Calculated properties

MACE-MPA-0 (machine-learned potential) gives In6Al2O (Fm-3m) an E_form of -0.1 eV per atom.
GFN1-xTB (tight binding) predicts that Sn2Si5C (I-4) (+3.6% biaxial strain in the (001) plane) has a strain-induced change in total energy of 18.96 meV per atom and an average of the two in-plane principal stresses (tension taken as positive) of 4.027 GPa.
r2SCAN meta-GGA gives SnGe₈C (R3m) a mean atomic volume of 22 Å^3/atom.
PET-OMat-S (machine-learned potential) gives Ni₂MnAs (P4/mmm) an E_form of -0.2 eV per atom.